trigonal CdZrCSe(112̄0) surface (P3m1, trigonal), 8.0 Å thick
functional: r²SCAN
remark: doubtful: it includes the strain energy of another functional's geometry
surface energy: -0.11 J/m²

Mo₂SeS₃, two-dimensional structure
functional: GGA-PBEsol
lattice constant a: 6.338 Å
lattice constant b: 10.98 Å
mean distance to the nearest neighbour: 2.410 Å
height between the outermost atoms: 3.443 Å
mean distance from Se to its 3 nearest neighbours: 2.518 Å

monoclinic InGa₃Se₄ (Cm, monoclinic), two-dimensional structure, 2 ML
functional: RPBE+D3
remark: doubtful
ionization energy: 5.36 eV

wurtzite magnesium telluride(112̄0) surface, 9.1 Å thick
functional: GGA-PBEsol
electron affinity: 3.27 eV

orthorhombic YInAl₂O₆ (Imm2, orthorhombic)
functional: GGA-PBE
energy of mixing from YAlO3 and InAlO3 in the Imma structure: 11.18 meV/atom

CuPt-ordered InGaSb₂(112̄0) surface, 11.2 Å thick
functional: GGA-PBEsol
ionization energy: 4.54 eV

Hg2STe (P-4m2), neutral Hg-on-Te antisite, under -0.5% of biaxial strain in the (001) plane, 32-atom cell, from the pure elements
functional: SevenNet-0 (machine-learned potential)
formation energy: 0.61 eV

monoclinic RuOs (C2/m, monoclinic)
functional: WC
density of states within about 0.4 eV of the Fermi level: 0.726 states/eV per atom